First-principles data

compound & symmetry & system & method & remark & electron effective mass [electron masses] \\
\hline
GaPO4 & I-4 & +2.4% uniaxial strain along [110] & GGA-PBEsol & - & 0.56 \\
ordered W0.25Mo0.75S2 & Pmm2, No. 25 & under biaxial strain of +2.4% in the (001) plane, other dimensions fixed & PBE+D3(BJ) & doubtful & 0.77 \\
CsBr & Fm-3m & on the lattice of CsCl & PW91 & - & 0.35 \\
Mg2AlGa3O8 & R-3m, No. 166 & - & GGA-PBEsol & - & 0.30 \\